Computed values

Sc-substituted m-phase Hf<sub>0.5</sub>Zr<sub>0.5</sub>O<sub>2</sub> (P21/c) with a Sc cation fraction of 6.25% and a compensating O-vacancy fraction of 1.56%, film constrained in plane to the (001) net of the polar phase, biaxially strained by +1%, own lowest-energy orientation, alloy modeled by one Hf<sub>15</sub>Zr<sub>15</sub>Sc<sub>2</sub>O<sub>63</sub> SQS by r2SCAN+rVV10 => effective number of nearest neighbors of O 3.4, mean bond length at O sites 2.138 Å
Hf<sub>0.5</sub>Zr<sub>0.5</sub>O<sub>2</sub> + 6.25 at.% Ge (cation basis), orthorhombic Pbca, antipolar, film constrained in plane to the (111) net of the polar phase, biaxially strained by +3%, own lowest-energy orientation, alloy modeled by one Hf<sub>15</sub>Zr<sub>15</sub>Ge<sub>2</sub>O<sub>64</sub> SQS by r2SCAN+rVV10 => effective number of nearest neighbors of O 3.2, mean bond length at O sites 2.132 Å